Calculated properties

formula  symmetry  case  method  remark  result
monoclinic zirconium(IV) oxide  P2_1/c  interstitial hydrogen atom (H_i), charge -1  r2SCAN  -  Bader charge of one O atom 4.0 Å from the defect center -1.30 e; Bader charge of one Zr atom 4.1 Å from the defect center 2.66 e; Bader charge of one Zr atom 4.2 Å from the defect center 2.65 e
α-quartz silicon(IV) oxide  -  sulfur–oxygen complex (S_O–O_i), charge -2, atom: O with 2 Si at 1.59 to 1.74 Å, part of the defect  r2SCAN  -  ground-state Bader charge of O -1.62 e; defect-induced change in the Bader charge on oxygen 0.00 e
hydroxylated monoclinic HfO2(-111), with 2.3 terminal OH and 2.3 bridging OH per nm²  -  surface O atom (bonded to W of the adsorbate; accepting an H bond from O; 1.0 Å above the adsorbate-free surface's top heavy atom) beside the adsorbed product of the step O-H* + WF6 → O-WF5* + HF, coverage 0.76 per nm²  r2SCAN on r2SCAN+rVV10 geometries  the product may have lower forms  Bader charge on O in the ground state -0.85 e; q_Bader(O) with the core hole (hole charge included) -0.54 e
clean α-Al2O3(0001)  -  O atom (bonded to C, and to Al of the surface) of intact adsorbed HCOOH, coverage 0.73 per nm²  r2SCAN on r2SCAN+rVV10 geometries  at best metastable, as a reacted form is lower; less sure, as electrons probably drifted into a level that the hole pulls down  q_Bader(O) with the core hole (hole charge included) -0.74 e; gain in QTAIM electron population of the adsorbate due to the core hole (exaggerates the charge transfer) 0.32
indium gallium zinc oxide  P2/m  gallium self-interstitial (Ga_i), Ga and Zn ordered in rows, charge +3, atom: O with 1 Zn at 1.91 Å, 1 Ga at 2.00 Å and 2 In at 2.20 to 2.26 Å, 1.9 Å from the defect  r2SCAN  metastable, as the same atoms form a lower defect  ground-state Bader charge of O -1.28 e; defect-induced change in the Bader charge on oxygen 0.00 e
clean Ir(111)  -  O atom (in C4CrO4; bonded to C; O-C 1.17 Å) of reacted Cr(CO)6 (split into C4CrO4 (on Ir) and 2 × CO (on Ir)), coverage 0.98 per nm²  r2SCAN on r2SCAN+rVV10 geometries  other products may be lower  Bader charge on O in the ground state -1.14 e; q_Bader(O) with the core hole (hole charge included) -0.74 e; gain in QTAIM electron population of the adsorbate due to the core hole (exaggerates the charge transfer) 0.86
Ru(0001), with a quarter layer of O in hcp hollows (2×2)  -  O atom (bonded to H and C, and to Ru of the surface; donating an H bond to O) of intact adsorbed tBuOH, coverage 0.99 per nm²  r2SCAN on r2SCAN+rVV10 geometries  -  Bader charge on O in the ground state -1.20 e; q_Bader(O) with the core hole (hole charge included) -0.79 e; gain in QTAIM electron population of the adsorbate due to the core hole (exaggerates the charge transfer) 0.29
clean Rh(111)  -  O atom (bonded to Mo, and to Rh of the surface; one of 2 alike) of intact adsorbed MoO2Cl2, coverage 1.01 per nm²  r2SCAN on r2SCAN+rVV10 geometries  at best metastable, as a reacted form is lower  Bader charge on O in the ground state -0.84 e; q_Bader(O) with the core hole (hole charge included) -0.62 e; gain in QTAIM electron population of the adsorbate due to the core hole (exaggerates the charge transfer) 0.83; initial-state ΔBE(O 1s) range across like atoms (max − min) 0.07 eV